Simulation summary

| Compound | Theory | Remark | Result |
|---|---|---|---|
| asymmetric 41.0° grain boundary (1 -11 7)/(3 -3 1) (Σ57) in fluorite NiSi2 | DFT-PBEsol | not checked against measurements | specific grain boundary energy 0.98 J m⁻² |
| (541) symmetric tilt boundary in a Σ21 [-111] bicrystal of fcc Ag | DFT-PBEsol | the same calculation in r2SCAN missed its lab check; may depend on the cell's size | interfacial energy of the grain boundary 0.589 J m⁻² |
| the Σ3 (111)[1-10] symmetric tilt grain boundary in rock-salt TiN | DFT-PBEsol | not checked against measurements | interfacial energy of the grain boundary 0.398 J m⁻² |
| symmetric Σ13 (431) [-111] tilt boundary in BCC molybdenum | DFT-PBEsol | the same calculation in r2SCAN missed its lab check | interfacial energy of the grain boundary 1.898 J m⁻² |
| (31-41) twin interface in TaN (WC type) | RPBE | not checked against measurements | interfacial energy of the grain boundary 2.736 J m⁻² |
| Σ3 asymmetric tilt GB in fcc Al, (11 11 -1) plane of one grain facing (115) of the other, tilt axis [1-10] | DFT-PBEsol | the same calculation in r2SCAN missed its lab check | interfacial energy of the grain boundary 0.312 J m⁻² |
| Σ3 (111)[1-10] symmetric tilt grain boundary in rock-salt TaC | DFT-PBEsol | not checked against measurements; sensitive to the k-points | interfacial energy of the grain boundary 0.209 J m⁻² |
| asymmetric 52.2° grain boundary (5 -11 3)/(-5 -9 7) (Σ31) in bcc W | RPBE | not checked against measurements | specific grain boundary energy 2.38 J m⁻² |
| the (40-43) twin boundary in WC-type WC | DFT (r2SCAN) | not checked against measurements | specific grain boundary energy 3.666 J m⁻²; excess volume per unit interface area 0.23 Å |
| fcc Cu Σ5 (310)[001] symmetric tilt grain boundary | RPBE | the same calculation in r2SCAN missed its lab check | interfacial energy of the grain boundary 0.787 J m⁻² |
| Σ21 (4-21)[11-2] symmetric tilt grain boundary in bcc Ta | RPBE | the same calculation in r2SCAN missed its lab check | interfacial energy of the grain boundary 1.367 J m⁻² |
| asymmetric 27.8° grain boundary (2 -8 7)/(-10 4 1) (Σ13) in fcc Rh | RPBE | not checked against measurements | specific grain boundary energy 1.25 J m⁻² |
| Σ19 [1-10](116) symmetric tilt boundary in face-centred cubic Ir | DFT-PBEsol | the same calculation in r2SCAN missed its lab check; may depend on the cell's size | interfacial energy of the grain boundary 1.794 J m⁻² |
| (11-27) symmetric tilt boundary about the [1-100] axis in hexagonal close-packed Re | DFT (r2SCAN) | this method missed its lab check; may depend on the cell's size | interfacial energy of the grain boundary 1.636 J m⁻²; interfacial excess volume per unit area 0.22 Å |
| Σ = 17 (334)[1-10] symmetrical tilt boundary in CsCl-type RuAl | DFT-PBEsol | not checked against measurements | interfacial energy of the grain boundary 1.637 J m⁻² |
| FeB-type TiSi 88° (-3 -4 1)/(1 2 -1) asymmetric GB | DFT (r2SCAN) | not checked against measurements | specific grain boundary energy 1.35 J m⁻² |
| Σ11 (113)[1-10] symmetric tilt grain boundary in bcc Nb | DFT (r2SCAN) | this method missed its lab check | specific grain boundary energy 1.134 J m⁻²; excess volume per unit interface area 0.16 Å |
| asymmetric 105° grain boundary (-1 -7 0)/(0 0 1) in C49 ZrSi2 | DFT-PBEsol | not checked against measurements | specific grain boundary energy 0.66 J m⁻² |
| the asymmetric 56° grain boundary (1 0 2)/(-4 3 -2) in MnP-type NiSi | DFT (r2SCAN) | not checked against measurements; a lower structure may exist | specific grain boundary energy 1.15 J m⁻² |
| Σ25 (710)[001] symmetric tilt grain boundary in β-Sn | DFT-PBEsol | the same calculation in r2SCAN missed its lab check; a lower structure may exist; sensitive to the k-points; may depend on the cell's size; the boundary is a wide layer | interfacial energy of the grain boundary 0.209 J m⁻² |
| the (20-23)[1-210] symmetric tilt grain boundary in hcp Zr | RPBE | the same calculation in r2SCAN missed its lab check; may depend on the cell's size | interfacial energy of the grain boundary 0.526 J m⁻² |
| asymmetric 19° grain boundary in hexagonal close-packed ruthenium with boundary planes (5 2 -7 -16)/(1 5 -6 -17) | RPBE | not checked against measurements | specific grain boundary energy 1.99 J m⁻² |
| (22-45) twin interface in MoP (WC type) | DFT-PBEsol | not checked against measurements | interfacial energy of the grain boundary 1.838 J m⁻² |
| the asymmetric 44.4° grain boundary (1 -11 5)/(-1 -1 1) (Σ21) in L12 Al3Sc | DFT-PBEsol | not checked against measurements | specific grain boundary energy 1.05 J m⁻² |